Calculated properties

compound; system; theory; remark; result
substrate-free ZrO2 film 8 cation layers thick, cut parallel to the (112) plane of the tetragonal P42/nmc crystal; hkl for a 3.6 × 3.6 × 5.2 Å cell, ε_biax = -3%, bare; r2SCAN+rVV10; "not checked against measurements; it may have no barrier to the lower form; only metastable; the k-mesh can miss a band edge"; "ionisation energy (mean of both faces) 5.96 eV; electron affinity (mean of both faces) 2.52 eV; theoretical band gap (counting any surface states) 3.44 eV"
unsupported 5-cation-layer (111) slab cleaved from ferroelectric o-HfO2 (Pca21); top and bottom surfaces each with 1 adsorbed HF per 45 Å² cell, polar direction c; r2SCAN+rVV10; "not checked against measurements; sensitive to the arrangement of H; the k-mesh can miss a band edge"; "ionisation energy (polarization's positive face) 5.55 eV; ionisation energy (polarization's negative face) 7.74 eV; electron affinity (polarization's positive face) 2.49 eV; electron affinity (polarization's negative face) 4.68 eV; theoretical band gap (counting any surface states) 3.06 eV"
unsupported (011) nanosheet comprising 8 cationic layers of m-Hf0.5Zr0.5O2 (P21/c); alternating Hf and Zr planes, 3 H2O adsorbed per 38 Å² cell on each surface; one-shot HSE06 on r2SCAN+rVV10 orbitals and geometries; "this method missed its lab check; sensitive to the arrangement of H; the k-mesh can miss a band edge"; "ionisation energy (from the bulk band edge, face with the higher vacuum level) 6.69 eV; ionisation energy (from the bulk band edge, face with the lower vacuum level) 6.64 eV"